Calculated properties

NbCo2Al5 (I4/mmm, No. 139) was studied in DFT (r2SCAN), where its density of states within about 0.2 eV of the Fermi level equals 0.137 states/eV per atom.

LuFeGe2 (Cmcm, No. 63) (on the lattice of YFeGe2) was studied in DFT (r2SCAN), where its density of states within about 0.2 eV of the Fermi level equals 0.807 states/eV per atom.

Sc3VFe4 (R-3m) was studied in DFT (r2SCAN) (remark: doubtful), where its density of states within about 0.2 eV of the Fermi level equals 0.909 states/eV per atom, its spin polarisation near the Fermi level equals -37.98 % and its largest spin moment on one atom equals 2.579 μB.

Within r2SCAN+rVV10, Pt3Ag5 (P4/mmm) (remark: doubtful) is found to have a density of states within about 0.2 eV of the Fermi level of 0.681 states/eV per atom.

K2ZnCoH6 (P-3m1, No. 164) was studied in r2SCAN+rVV10, where its density of states within about 0.2 eV of the Fermi level equals 0.139 states/eV per atom, its spin polarisation near the Fermi level equals 99.90 % and its largest spin moment on one atom equals 0.782 μB.

Hf6Al2PN (C2/m, No. 12) was studied in hybrid DFT (HSE06), where its density of states within about 0.2 eV of the Fermi level equals 0.396 states/eV per atom.

Within BEEF-vdW, ZnSc2O (R-3m) is found to have a density of states within about 0.2 eV of the Fermi level of 0.639 states/eV per atom and a mean Fermi velocity of 3.207 10⁵ m/s.

PtZn8 (I4/mmm) was studied in SOGGA11, where its density of states within about 0.2 eV of the Fermi level equals 0.303 states/eV per atom.